MACE-MPA-0 (machine-learned potential) run on FePtPdNi [Pmm2], -1.2% biaxial strain in the (100) plane finished: E_strained − E_unstrained = 3.340 meV per atom, mean in-plane stress (negative in compression) = -3.337 GPa
HISS run on intermetallic Fe4Pt3Co [C2/m, #12] finished: net magnetic moment μ = 2.01 μB/atom
HSE06 hybrid DFT run on ytterbium zinc phosphide (YbZn2P2) [P-3m1, #164] (remark: doubtful) finished: calculated band-gap energy = 0.99 eV
r2SCAN meta-GGA run on intermetallic Hf2Cr [C2/m, #12] finished: D(E) averaged from about 0.2 eV below to about 0.2 eV above EF = 0.744 states/eV per atom
SevenNet-0 (machine-learned potential) run on intermetallic CaLaFe4Pb4 [P4/mmm, #123] finished: ΔHf = 0.16 eV atom⁻¹
r2SCAN meta-GGA run on intermetallic LiZrPdTl [P-43m, #215] finished: atomic volume = 17.9 Å³/atom
SevenNet-l3i5 (machine-learned potential) run on cobalt nickel tantalum silicide (Co6NiTa2Si2) [P3m1, #156] finished: lowest ω_opt(Γ) (< 0 if imaginary) = 59.43 cm^-1
GGA-PBEsol run on O1 Se2 Sn1 Sr1 [P212121, #19] finished: directional harmonic mean hole mass ⟨1/mh*⟩⁻¹ = 0.555 m_e
DFT-LDA run on intermetallic PdIn5 [P4/mmm, #123], +0.75% uniaxial deformation along [110] finished: atomic volume = 24.0 Å³/atom
PET-OMat-S (machine-learned potential) run on intermetallic TaMo [Fd-3m, #227] finished: polycrystalline longitudinal sound velocity = 4.745 km/s, aggregate shear-wave velocity VS = 2.155 km/s, Debye temperature (elastic) = 281.9 K
GGA-PBEsol run on Br2 H1 Tl1 [I4/mcm, #140], sheared by +3% between the [110] and [001] axes finished: directional harmonic mean hole mass ⟨1/mh*⟩⁻¹ = 0.518 m_e, E_strained − E_unstrained = 0.510 meV per atom, shear stress = 0.203 GPa
PBEsol+DMFT run on FeSn [P6/mmm] finished: maximum long-time d-shell magnetic moment in the paramagnetic phase = 1.357 μB, highest instantaneous on-site magnetic moment of the d electrons = 2.075 μB, effective mass enhancement = 3.308
r2SCAN meta-GGA run on ordered In0.4Ga0.6P [Imm2, #44], +0.8% biaxial strain parallel to (100) finished: directional harmonic mean hole mass ⟨1/mh*⟩⁻¹ = 0.236 m_e, E_strained − E_unstrained = 1.513 meV per atom, mean in-plane stress (negative in compression) = 1.344 GPa
r2SCAN meta-GGA run on rubidium vanadium bromide (RbVBr3) [P63/mmc, #194], +0.75% uniaxial deformation along [1-100] finished: avg. transverse strain εT = -0.151 %
HSE06 hybrid DFT run on Li1 N1 O1 Sn1 [Pmmn, #59], in the LiTiNO lattice finished: calculated band-gap energy = 3.63 eV
HSE06 hybrid DFT run on strontium zinc bismuth hydride (SrZnBiH) [P3m1, #156] (remark: doubtful: it includes the strain energy of another functional's geometry) finished: ΔHf = -0.58 eV atom⁻¹
GGA-PBEsol run on Sb2 Se1 Tl1 [P-1, #2] finished: ΔHf = -0.01 eV atom⁻¹
SOGGA run on barium lutetium oxide (Ba2Lu2O5) [P4/mmm, #123] finished: ΔHf = -3.09 eV atom⁻¹
HSE06 hybrid DFT run on Al2Ga2BP5 [R3m], R3m order with 0% unlike pairs finished: atomic volume = 18.6 Å³/atom
HSE06 hybrid DFT run on ordered In0.75Al0.25P0.5Sb0.5 [Cm, #8] finished: calculated minimum direct energy gap = 0.776 eV
DFT-LDA run on S1 Te3 V1 W1 [P3m1, #156], in the ferromagnetic phase finished: net magnetic moment μ = 0.10 μB/atom
r2SCAN meta-GGA run on ordered Hf0.5Ti0.5NiSi [Amm2, #38], +3% biaxial strain parallel to (001) finished: lattice parameter a = 3.722 angstrom, b-axis lattice constant = 3.617 angstrom, length of lattice vector c = 13.15 angstrom, density = 7.502 g/cc, mean distance to the closest neighbouring atom = 2.510 angstrom, shortest Ti nearest-neighbour distance = 2.403 angstrom
PBEsol+D3 run on C10H7F2N3O [P-1], at 2 GPa finished: calculated minimum direct energy gap = 3.014 eV
HSE06 hybrid DFT run on thallium palladium selenide (Tl2Pd3Se4) [Fmmm, #69] finished: calculated band-gap energy = 0.56 eV